First-principles data

wurtzite AlN [No. 186], Sc_Al-Be_Al associate, charge +1, spin 1, about C1 symmetry, nucleus: N with 3 Al at 1.89 Å, with the most spin
functional: r2SCAN on HSE06 geometries
remark: in a test radical the isotropic part was over 25% off the all-electron value
¹⁴N Fermi contact hyperfine constant: 21.1 MHz
nitrogen-14 anisotropic hyperfine parameter (A∥ − a)/2: 17.1 MHz

hexagonal BN, B_N-Al_B associate, at the measured lattice, charge +3, spin 1/2, about Cs symmetry, nucleus: N with 3 B at 1.52 Å and 1 Al at 1.98 Å, 4.0 Å from the atom with the most spin
functional: PBEsol on HSE06 geometries
¹⁴N Fermi contact hyperfine constant: 11.3 MHz
nitrogen-14 anisotropic hyperfine parameter (A∥ − a)/2: 1.11 MHz
¹⁴N NQCC: 0.54 MHz
site spin magnetisation (Voronoi-cell integration): 0.021 electrons

hexagonal GaN, Mn_Ga-Al_Ga associate, charge 0, spin 2, about Cs symmetry, nucleus: N with 1 Al at 1.87 Å, 2 Ga at 1.94 Å and 1 Mn at 2.02 Å, 2.02 Å from the atom with the most spin
functional: hybrid DFT (HSE06)
¹⁴N Fermi contact hyperfine constant: 2.65 MHz
nitrogen-14 anisotropic hyperfine parameter (A∥ − a)/2: 0.66 MHz
¹⁴N NQCC: -1.37 MHz
asymmetry parameter η: 0.22
site spin magnetisation (Voronoi-cell integration): 0.062 electrons
s-orbital spin population in the atom's PAW sphere: 0.003 electrons

β-Si3N4, Hf_Si-C_Si associate, charge -1, spin 1/2, about Cs symmetry, nucleus: N with 1 C at 1.38 Å, 1 Si at 1.69 Å and 1 Hf at 2.03 Å, 1.38 Å from the atom with the most spin
functional: PBEsol on HSE06 geometries
¹⁴N Fermi contact hyperfine constant: -3.71 MHz
nitrogen-14 anisotropic hyperfine parameter (A∥ − a)/2: 1.62 MHz
¹⁴N NQCC: 2.99 MHz
site spin magnetisation (Voronoi-cell integration): 0.032 electrons